Simulation summary

gaseous HfHCl3, name: trichlorohydridohafnium by G0W0@ωB97X-D3(BJ)//ωB97X-D3(BJ) (remark: not checked against measurements) → ionization energy of occupied level 7, counted from the highest, degenerate levels grouped 25.1 eV
gaseous IrOBr3, name: tribromooxoiridium by G0W0@ωB97X-D3(BJ)//ωB97X-D3(BJ) (remark: not checked against measurements) → ionization energy of occupied level 7, counted from the highest, degenerate levels grouped 14.0 eV, ionization energy of occupied level 8, counted from the highest, degenerate levels grouped 15.6 eV, ionization energy of occupied level 9, counted from the highest, degenerate levels grouped 16.0 eV, ionization energy of occupied level 10, counted from the highest, degenerate levels grouped 24.6 eV, ionization energy of occupied level 11, counted from the highest, degenerate levels grouped 30.3 eV
gaseous Ru(NH2)(hfac)(CO)2, name: amidodicarbonyl(hexafluoroacetylacetonato)ruthenium by G0W0@ωB97X-D3(BJ)//ωB97X-D3(BJ) (remark: not checked against measurements) → ionization energy of occupied level 7, counted from the highest, degenerate levels grouped 12.4 eV, ionization energy of occupied level 8, counted from the highest, degenerate levels grouped 13.8 eV, ionization energy of occupied level 9, counted from the highest, degenerate levels grouped 14.6 eV, ionization energy of occupied level 10, counted from the highest, degenerate levels grouped 15.2 eV, ionization energy of occupied level 11, counted from the highest, degenerate levels grouped 15.5 eV, ionization energy of occupied level 12, counted from the highest, degenerate levels grouped 15.9 eV
gaseous C2H5Br, name: bromoethane by G0W0@ωB97X-D3(BJ)//ωB97X-D3(BJ) (remark: not checked against measurements) → ionization energy of occupied level 7, counted from the highest, degenerate levels grouped 20.7 eV, ionization energy of occupied level 8, counted from the highest, degenerate levels grouped 23.5 eV, ionization energy of occupied level 9, counted from the highest, degenerate levels grouped 25.9 eV
gaseous BH3(thf), name: trihydrido(tetrahydrofuran)boron by G0W0@ωB97X-D3(BJ)//ωB97X-D3(BJ) → ionization energy of occupied level 7, counted from the highest, degenerate levels grouped 15.1 eV, ionization energy of occupied level 8, counted from the highest, degenerate levels grouped 15.7 eV, ionization energy of occupied level 9, counted from the highest, degenerate levels grouped 16.6 eV, ionization energy of occupied level 10, counted from the highest, degenerate levels grouped 18.0 eV, ionization energy of occupied level 11, counted from the highest, degenerate levels grouped 19.0 eV
gaseous HfCp2(OH), name: bis(cyclopentadienyl)(hydroxo)hafnium by G0W0@ωB97X-D3(BJ)//ωB97X-D3(BJ) (remark: not checked against measurements) → ionization energy of occupied level 7, counted from the highest, degenerate levels grouped 11.2 eV, ionization energy of occupied level 8, counted from the highest, degenerate levels grouped 13.0 eV, ionization energy of occupied level 9, counted from the highest, degenerate levels grouped 13.0 eV, ionization energy of occupied level 10, counted from the highest, degenerate levels grouped 13.7 eV, ionization energy of occupied level 11, counted from the highest, degenerate levels grouped 13.7 eV, ionization energy of occupied level 12, counted from the highest, degenerate levels grouped 15.4 eV
gaseous BMe3(NCMe), name: (acetonitrile)trimethylboron by G0W0@ωB97X-D3(BJ)//ωB97X-D3(BJ) → ionization energy of occupied level 7, counted from the highest, degenerate levels grouped 17.1 eV, ionization energy of occupied level 8, counted from the highest, degenerate levels grouped 17.4 eV, ionization energy of occupied level 9, counted from the highest, degenerate levels grouped 18.8 eV
gaseous HCOCl, name: formyl chloride by G0W0@ωB97X-D3(BJ)//ωB97X-D3(BJ) (remark: not checked against measurements) → ionization energy of occupied level 7, counted from the highest, degenerate levels grouped 21.1 eV, ionization energy of occupied level 8, counted from the highest, degenerate levels grouped 26.6 eV, ionization energy of occupied level 9, counted from the highest, degenerate levels grouped 34.1 eV
gaseous Ti(OtBu)2, name: bis(tert-butoxo)titanium by G0W0@ωB97X-D3(BJ)//ωB97X-D3(BJ) (remark: not checked against measurements) → ionization energy of occupied level 7, counted from the highest, degenerate levels grouped 13.0 eV, ionization energy of occupied level 8, counted from the highest, degenerate levels grouped 13.4 eV, ionization energy of occupied level 9, counted from the highest, degenerate levels grouped 13.9 eV, ionization energy of occupied level 10, counted from the highest, degenerate levels grouped 15.3 eV, ionization energy of occupied level 11, counted from the highest, degenerate levels grouped 15.5 eV, ionization energy of occupied level 12, counted from the highest, degenerate levels grouped 15.9 eV
gaseous Cu(NH2), name: amidocopper by G0W0@ωB97X-D3(BJ)//ωB97X-D3(BJ) (remark: not checked against measurements) → ionization energy of occupied level 7, counted from the highest, degenerate levels grouped 24.8 eV
gaseous GeF2(OH)2, name: difluorodihydroxygermane by G0W0@ωB97X-D3(BJ)//ωB97X-D3(BJ) → ionization energy of occupied level 7, counted from the highest, degenerate levels grouped 18.0 eV, ionization energy of occupied level 8, counted from the highest, degenerate levels grouped 18.3 eV
gaseous WBr2, name: tungsten dibromide by G0W0@ωB97X-D3(BJ)//ωB97X-D3(BJ) (remark: not checked against measurements) → ionization energy of occupied level 7, counted from the highest, degenerate levels grouped 12.0 eV, ionization energy of occupied level 8, counted from the highest, degenerate levels grouped 13.0 eV, ionization energy of occupied level 9, counted from the highest, degenerate levels grouped 13.3 eV, ionization energy of occupied level 10, counted from the highest, degenerate levels grouped 23.8 eV
gaseous PtMe3, name: trimethylplatinum by G0W0@ωB97X-D3(BJ)//ωB97X-D3(BJ) (remark: not checked against measurements) → ionization energy of occupied level 7, counted from the highest, degenerate levels grouped 11.1 eV, ionization energy of occupied level 8, counted from the highest, degenerate levels grouped 11.6 eV, ionization energy of occupied level 9, counted from the highest, degenerate levels grouped 12.1 eV, ionization energy of occupied level 10, counted from the highest, degenerate levels grouped 12.2 eV, ionization energy of occupied level 11, counted from the highest, degenerate levels grouped 12.6 eV, ionization energy of occupied level 12, counted from the highest, degenerate levels grouped 13.7 eV
gaseous ZrCl4(py), name: tetrachloro(pyridine)zirconium by G0W0@ωB97X-D3(BJ)//ωB97X-D3(BJ) (remark: not checked against measurements) → ionization energy of occupied level 7, counted from the highest, degenerate levels grouped 12.0 eV, ionization energy of occupied level 8, counted from the highest, degenerate levels grouped 12.3 eV, ionization energy of occupied level 9, counted from the highest, degenerate levels grouped 12.7 eV, ionization energy of occupied level 10, counted from the highest, degenerate levels grouped 12.9 eV, ionization energy of occupied level 11, counted from the highest, degenerate levels grouped 13.1 eV, ionization energy of occupied level 12, counted from the highest, degenerate levels grouped 14.1 eV
gaseous CuF(hfac), name: fluoro(hexafluoroacetylacetonato)copper by G0W0@ωB97X-D3(BJ)//ωB97X-D3(BJ) (remark: not checked against measurements) → ionization energy of occupied level 7, counted from the highest, degenerate levels grouped 13.3 eV, ionization energy of occupied level 8, counted from the highest, degenerate levels grouped 13.6 eV, ionization energy of occupied level 9, counted from the highest, degenerate levels grouped 13.8 eV, ionization energy of occupied level 10, counted from the highest, degenerate levels grouped 14.2 eV, ionization energy of occupied level 11, counted from the highest, degenerate levels grouped 14.6 eV, ionization energy of occupied level 12, counted from the highest, degenerate levels grouped 14.6 eV
gaseous ZnMe, name: methylzinc by G0W0@ωB97X-D3(BJ)//ωB97X-D3(BJ) (remark: not checked against measurements) → ionization energy of occupied level 7, counted from the highest, degenerate levels grouped 21.8 eV
gaseous InCl2(AsH3), name: (arsine)dichloroindium by G0W0@ωB97X-D3(BJ)//ωB97X-D3(BJ) (remark: not checked against measurements) → ionization energy of occupied level 7, counted from the highest, degenerate levels grouped 11.9 eV, ionization energy of occupied level 8, counted from the highest, degenerate levels grouped 12.0 eV, ionization energy of occupied level 9, counted from the highest, degenerate levels grouped 14.1 eV, ionization energy of occupied level 10, counted from the highest, degenerate levels grouped 14.5 eV, ionization energy of occupied level 11, counted from the highest, degenerate levels grouped 14.5 eV, ionization energy of occupied level 12, counted from the highest, degenerate levels grouped 14.6 eV
gaseous Si(NH3), name: amminesilicon by G0W0@ωB97X-D3(BJ)//ωB97X-D3(BJ) (remark: not checked against measurements) → ionization energy of occupied level 7, counted from the highest, degenerate levels grouped 29.8 eV
gaseous BMe3(PMe3), name: trimethyl(trimethylphosphine)boron by G0W0@ωB97X-D3(BJ)//ωB97X-D3(BJ) → ionization energy of occupied level 7, counted from the highest, degenerate levels grouped 14.9 eV, ionization energy of occupied level 8, counted from the highest, degenerate levels grouped 15.5 eV, ionization energy of occupied level 9, counted from the highest, degenerate levels grouped 16.1 eV, ionization energy of occupied level 10, counted from the highest, degenerate levels grouped 18.7 eV
gaseous RuO2Cl2, name: dichlorodioxoruthenium by G0W0@ωB97X-D3(BJ)//ωB97X-D3(BJ) (remark: not checked against measurements) → ionization energy of occupied level 7, counted from the highest, degenerate levels grouped 13.8 eV, ionization energy of occupied level 8, counted from the highest, degenerate levels grouped 15.3 eV, ionization energy of occupied level 9, counted from the highest, degenerate levels grouped 15.4 eV, ionization energy of occupied level 10, counted from the highest, degenerate levels grouped 16.6 eV, ionization energy of occupied level 11, counted from the highest, degenerate levels grouped 16.8 eV, ionization energy of occupied level 12, counted from the highest, degenerate levels grouped 17.2 eV
gaseous CrF2, name: chromium difluoride by G0W0@ωB97X-D3(BJ)//ωB97X-D3(BJ) (remark: not checked against measurements) → ionization energy of occupied level 7, counted from the highest, degenerate levels grouped 15.0 eV, ionization energy of occupied level 8, counted from the highest, degenerate levels grouped 15.4 eV, ionization energy of occupied level 9, counted from the highest, degenerate levels grouped 15.8 eV, ionization energy of occupied level 10, counted from the highest, degenerate levels grouped 35.2 eV
gaseous PH2(NEt2), name: (diethylamino)phosphine by G0W0@ωB97X-D3(BJ)//ωB97X-D3(BJ) → ionization energy of occupied level 7, counted from the highest, degenerate levels grouped 13.3 eV, ionization energy of occupied level 8, counted from the highest, degenerate levels grouped 13.9 eV, ionization energy of occupied level 9, counted from the highest, degenerate levels grouped 14.7 eV, ionization energy of occupied level 10, counted from the highest, degenerate levels grouped 15.8 eV, ionization energy of occupied level 11, counted from the highest, degenerate levels grouped 16.4 eV, ionization energy of occupied level 12, counted from the highest, degenerate levels grouped 18.4 eV
gaseous TaF4(OtBu), name: (tert-butoxo)tetrafluorotantalum by G0W0@ωB97X-D3(BJ)//ωB97X-D3(BJ) (remark: not checked against measurements) → ionization energy of occupied level 7, counted from the highest, degenerate levels grouped 14.6 eV, ionization energy of occupied level 8, counted from the highest, degenerate levels grouped 14.8 eV, ionization energy of occupied level 9, counted from the highest, degenerate levels grouped 15.0 eV, ionization energy of occupied level 10, counted from the highest, degenerate levels grouped 15.2 eV, ionization energy of occupied level 11, counted from the highest, degenerate levels grouped 15.5 eV, ionization energy of occupied level 12, counted from the highest, degenerate levels grouped 16.0 eV
gaseous VCl3(SH), name: trichloro(sulfanyl)vanadium by G0W0@ωB97X-D3(BJ)//ωB97X-D3(BJ) (remark: not checked against measurements) → ionization energy of occupied level 7, counted from the highest, degenerate levels grouped 12.6 eV, ionization energy of occupied level 8, counted from the highest, degenerate levels grouped 12.9 eV, ionization energy of occupied level 9, counted from the highest, degenerate levels grouped 12.9 eV, ionization energy of occupied level 10, counted from the highest, degenerate levels grouped 13.0 eV, ionization energy of occupied level 11, counted from the highest, degenerate levels grouped 13.1 eV, ionization energy of occupied level 12, counted from the highest, degenerate levels grouped 13.5 eV
gaseous LaEtCl2, name: dichloro(ethyl)lanthanum by G0W0@ωB97X-D3(BJ)//ωB97X-D3(BJ) (remark: not checked against measurements) → ionization energy of occupied level 7, counted from the highest, degenerate levels grouped 15.2 eV, ionization energy of occupied level 8, counted from the highest, degenerate levels grouped 16.0 eV, ionization energy of occupied level 9, counted from the highest, degenerate levels grouped 20.2 eV, ionization energy of occupied level 10, counted from the highest, degenerate levels grouped 22.7 eV, ionization energy of occupied level 11, counted from the highest, degenerate levels grouped 23.4 eV, ionization energy of occupied level 12, counted from the highest, degenerate levels grouped 24.1 eV
gaseous Hf(NMe2)3(OH), name: tris(dimethylamido)(hydroxo)hafnium by G0W0@ωB97X-D3(BJ)//ωB97X-D3(BJ) (remark: not checked against measurements) → ionization energy of occupied level 7, counted from the highest, degenerate levels grouped 14.8 eV, ionization energy of occupied level 8, counted from the highest, degenerate levels grouped 15.2 eV, ionization energy of occupied level 9, counted from the highest, degenerate levels grouped 15.6 eV, ionization energy of occupied level 10, counted from the highest, degenerate levels grouped 16.3 eV, ionization energy of occupied level 11, counted from the highest, degenerate levels grouped 19.6 eV, ionization energy of occupied level 12, counted from the highest, degenerate levels grouped 22.6 eV
gaseous VO(OH)2, name: dihydroxooxovanadium by G0W0@ωB97X-D3(BJ)//ωB97X-D3(BJ) (remark: not checked against measurements) → ionization energy of occupied level 7, counted from the highest, degenerate levels grouped 13.1 eV, ionization energy of occupied level 8, counted from the highest, degenerate levels grouped 13.8 eV, ionization energy of occupied level 9, counted from the highest, degenerate levels grouped 17.3 eV, ionization energy of occupied level 10, counted from the highest, degenerate levels grouped 28.1 eV, ionization energy of occupied level 11, counted from the highest, degenerate levels grouped 30.8 eV
gaseous Cr(PF3)3, name: tris(trifluorophosphine)chromium by G0W0@ωB97X-D3(BJ)//ωB97X-D3(BJ) (remark: not checked against measurements; a ground state's spin is unsure) → ionization energy of occupied level 7, counted from the highest, degenerate levels grouped 12.7 eV, ionization energy of occupied level 8, counted from the highest, degenerate levels grouped 12.7 eV, ionization energy of occupied level 9, counted from the highest, degenerate levels grouped 13.7 eV, ionization energy of occupied level 10, counted from the highest, degenerate levels grouped 14.1 eV, ionization energy of occupied level 11, counted from the highest, degenerate levels grouped 15.5 eV, ionization energy of occupied level 12, counted from the highest, degenerate levels grouped 15.9 eV
gaseous GaO, name: gallium monoxide by G0W0@ωB97X-D3(BJ)//ωB97X-D3(BJ) (remark: not checked against measurements) → ionization energy of occupied level 7, counted from the highest, degenerate levels grouped 26.2 eV, ionization energy of occupied level 8, counted from the highest, degenerate levels grouped 27.3 eV, ionization energy of occupied level 9, counted from the highest, degenerate levels grouped 28.0 eV, ionization energy of occupied level 10, counted from the highest, degenerate levels grouped 29.1 eV
gaseous MoO2Br, name: bromodioxomolybdenum by G0W0@ωB97X-D3(BJ)//ωB97X-D3(BJ) (remark: not checked against measurements) → ionization energy of occupied level 7, counted from the highest, degenerate levels grouped 13.7 eV, ionization energy of occupied level 8, counted from the highest, degenerate levels grouped 14.1 eV, ionization energy of occupied level 9, counted from the highest, degenerate levels grouped 14.3 eV, ionization energy of occupied level 10, counted from the highest, degenerate levels grouped 14.8 eV, ionization energy of occupied level 11, counted from the highest, degenerate levels grouped 15.1 eV, ionization energy of occupied level 12, counted from the highest, degenerate levels grouped 24.5 eV
gaseous BMe2(OH2), name: aquadimethylboron by G0W0@ωB97X-D3(BJ)//ωB97X-D3(BJ) (remark: not checked against measurements) → ionization energy of occupied level 7, counted from the highest, degenerate levels grouped 14.2 eV, ionization energy of occupied level 8, counted from the highest, degenerate levels grouped 15.3 eV, ionization energy of occupied level 9, counted from the highest, degenerate levels grouped 15.7 eV, ionization energy of occupied level 10, counted from the highest, degenerate levels grouped 17.7 eV, ionization energy of occupied level 11, counted from the highest, degenerate levels grouped 20.6 eV, ionization energy of occupied level 12, counted from the highest, degenerate levels grouped 21.8 eV
gaseous C6H5Br, name: bromobenzene by G0W0@ωB97X-D3(BJ)//ωB97X-D3(BJ) → ionization energy of occupied level 7, counted from the highest, degenerate levels grouped 13.3 eV, ionization energy of occupied level 8, counted from the highest, degenerate levels grouped 14.4 eV, ionization energy of occupied level 9, counted from the highest, degenerate levels grouped 15.0 eV, ionization energy of occupied level 10, counted from the highest, degenerate levels grouped 15.6 eV, ionization energy of occupied level 11, counted from the highest, degenerate levels grouped 15.9 eV, ionization energy of occupied level 12, counted from the highest, degenerate levels grouped 17.6 eV